Calculated properties

Crystal; System; Functional; Remark; Result
amorphous InGaZnO_x (In/Ga/Zn molar ratio 2/3/1); "Ga atom (bonded to 5 O; 2.78 Å from the defect) at interstitial H (charge +1; as a hydroxyl; nearest metals Ga at 2.4 Å, Ga at 2.5 Å, Ga at 2.8 Å, Ga at 2.8 Å and In at 3.2 Å)"; HSE06 on r²SCAN geometries; "such values missed their lab check; a learned potential made the glass"; ⁷¹Ga quadrupolar coupling constant C_Q 13.9 MHz
amorphous Ga2O3; "Ga atom (bonded to 4 O; 3.91 Å from the defect) at interstitial H (charge -1; as a hydroxyl; nearest metals Ga at 2.0 Å, Ga at 2.5 Å, Ga at 2.5 Å, Ga at 3.1 Å and Ga at 3.7 Å)"; LAK on r²SCAN geometries; "such values missed their lab check; a learned potential made the glass; metals trap two of the electrons, and in HSE06 such forms are almost never as stable as charge +1"; ⁷¹Ga quadrupolar coupling constant C_Q -19.3 MHz
amorphous InGaZnO_x (In/Ga/Zn molar ratio 1/3/6); "Ga atom (bonded to 4 O; 3.75 Å from the defect) at an O vacancy (charge 0; the missing O was bonded to 1 Ga and 2 Zn; nearest metals Zn at 1.6 Å, Ga at 1.6 Å, Zn at 2.2 Å, Zn at 2.6 Å and Ga at 3.3 Å)"; HSE06 on r²SCAN geometries; "such values missed their lab check; a learned potential made the glass"; ⁷¹Ga quadrupolar coupling constant C_Q -9.6 MHz
low-density a-InGaZnO4 model with ρ = 5.53 g·cm⁻³; Ga atom (bonded to 4 O at 1.81 to 1.89 Å), defect-free, quenched sample 6; r²SCAN with semicore states; "such values missed their lab check; a learned potential made the glass"; ⁷¹Ga quadrupolar coupling constant C_Q 14.6 MHz
amorphous InGaZnO_x (In/Ga/Zn molar ratio 3/1/2); "Ga atom (bonded to 4 O; 3.82 Å from the defect) at an O vacancy (charge 0; the missing O was bonded to 3 In; nearest metals In at 1.3 Å, In at 1.9 Å, In at 2.6 Å, In at 3.6 Å and Zn at 3.8 Å)"; DFT-r2SCAN; "such values missed their lab check; a learned potential made the glass"; "⁷¹Ga quadrupolar coupling constant C_Q 13.0 MHz; quadrupolar asymmetry parameter ηQ 0.83"
amorphous InGaZnO_x (In/Ga/Zn molar ratio 1/3/2); "Ga atom (bonded to 4 O; 2.74 Å from the defect) at interstitial H (charge -1; as a hydroxyl; nearest metals Ga at 2.4 Å, Zn at 2.5 Å, Zn at 2.5 Å, Zn at 2.7 Å and Ga at 2.7 Å)"; LAK on r²SCAN geometries; "such values missed their lab check; a learned potential made the glass; metals trap two of the electrons, and in HSE06 such forms are almost never as stable as charge +1; includes a lasting rearrangement of the glass; the sign means little, as η is near 1"; ⁷¹Ga quadrupolar coupling constant C_Q -10.7 MHz
amorphous InGaZnO_x (In/Ga/Zn molar ratio 1/2/1); Ga atom (bonded to 4 O at 1.83 to 1.91 Å) (the higher in coupling of 2 such), defect-free, quenched sample 3; DFT-r2SCAN; "such values missed their lab check; a learned potential made the glass"; "⁷¹Ga quadrupolar coupling constant C_Q 22.3 MHz; quadrupolar asymmetry parameter ηQ 0.23"
amorphous oxide of In and Ga in the atomic ratio 1:1; "Ga atom (bonded to 4 O; to 5 O without the defect; 2.34 Å from the defect) at interstitial H (charge +1; as a hydroxyl; nearest metals Ga at 2.3 Å, Ga at 2.3 Å, Ga at 2.5 Å, Ga at 2.9 Å and In at 3.2 Å)"; DFT-r2SCAN; "such values missed their lab check; a learned potential made the glass"; "⁷¹Ga quadrupolar coupling constant C_Q 22.3 MHz; quadrupolar asymmetry parameter ηQ 0.58"
amorphous InGaZnO_x (In/Ga/Zn molar ratio 1/1/2); "Ga atom (neighbours O at 1.77, 1.83, 1.86 and 2.06 Å; nearest metal Ga at 2.74 Å; 3.21 Å from the defect) at an O vacancy (charge +2; the missing O was bonded to 2 Ga and 1 Zn; nearest metals Zn at 1.9 Å, Ga at 2.2 Å, Zn at 2.5 Å, Zn at 2.6 Å and Ga at 2.9 Å)"; DFT-r2SCAN; "such values missed their lab check; a learned potential made the glass; includes a lasting rearrangement of the glass"; "⁷¹Ga quadrupolar coupling constant C_Q 36.7 MHz; quadrupolar asymmetry parameter ηQ 0.73"
amorphous oxide of In and Ga in the atomic ratio 1:2; "Ga atom (bonded to 4 O; 3.00 Å from the defect) at interstitial H (charge -1; as a hydroxyl; nearest metals In at 2.6 Å, In at 2.8 Å, Ga at 2.9 Å, Ga at 3.0 Å and Ga at 3.4 Å)"; LAK on r²SCAN geometries; "such values missed their lab check; a learned potential made the glass; metals trap two of the electrons, and in HSE06 such forms are almost never as stable as charge +1"; ⁷¹Ga quadrupolar coupling constant C_Q 20.8 MHz
amorphous InGaZnO_x (In/Ga/Zn molar ratio 2/1/2); "Ga atom (bonded to 5 O; 3.28 Å from the defect) at an O vacancy (charge +2; the missing O was bonded to 1 In and 2 Ga; nearest metals Ga at 2.6 Å, In at 2.7 Å, Ga at 2.8 Å, Zn at 3.3 Å and Ga at 3.3 Å)"; DFT-r2SCAN; "such values missed their lab check; a learned potential made the glass"; "⁷¹Ga quadrupolar coupling constant C_Q 14.7 MHz; quadrupolar asymmetry parameter ηQ 0.47"
amorphous In-Ga-Zn oxide (In:Ga:Zn = 2:1:3); Ga atom (bonded to 4 O at 1.80 to 1.86 Å), defect-free, quenched sample 1; r²SCAN with semicore states; "such values missed their lab check; a learned potential made the glass"; ⁷¹Ga quadrupolar coupling constant C_Q -12.2 MHz